Simulation summary

With rev-vdW-DF2//r2SCAN+rVV10, we obtain for the reaction O-H* + HfCp(NMe2)3 → O-Hf(C5H5)(NMe2)2* + HNMe2 (HfCp(NMe2)3 = (cyclopentadienyl)tris(dimethylamido)hafnium) at a full inhibitor layer of isopropanol (bound by iPrOH + OH* → C3H7O* + H2O; 5.0 per nm²) on a-HfO<sub>2</sub> (6.7 OH/nm²) (1.19 nm² of surface per supercell) (remark: not checked against measurements; a surface atom is drawn up, over an unknown barrier; from a constrained structure, not a true saddle; one patch of a glass that a learned potential made) a saddle-point energy relative to the isolated reactants of 5.85 eV, an activation energy E<sub>a</sub> referenced to the adsorbed state of 6.54 eV and a shift of the transition-state energy by the inhibitor, inhibited less uninhibited surface, each at its best site of 7.25 eV.

Calculations on F-decorated O vacancy near the interface of amorphous SiO<sub>2</sub> on amorphous InGaZnO<sub>4</sub> (interface model 2) (within non-crystalline InGaZnO<sub>4</sub>, 6.4 Å from interface no. 2) with r²SCAN (remark: one site in one model; shallow levels aren't counted) yield a lowest-formation-energy charge state across the whole amorphous InGaZnO<sub>4</sub> band gap of 1 e.